Calculated properties

| compound | system | method | remark | cross section at the 1st of 3 maxima in the O K-edge NEXAFS spectrum [Mb] | O K-edge XAS intensity at the top of peak 2 of 3 (as a cross section) [Mb] | σ_abs at the 3rd of 3 O K-edge peaks [Mb] |
|---|---|---|---|---|---|---|
| In-Ga-Zn oxide (amorphous, 3:1:1 metal atomic ratio) | O atom (neighbours In at 1.99 Å (which has 4 O), In at 2.12 Å (5 O), In at 2.13 Å (6 O)), quenched structure 6, no defects, broadening of 1 eV, energy axis shifted so the ZnO peak matches experiment | r²SCAN with half a core hole | not checked against measurements; a learned potential made the glass | 1.12 | 0.95 | 0.54 |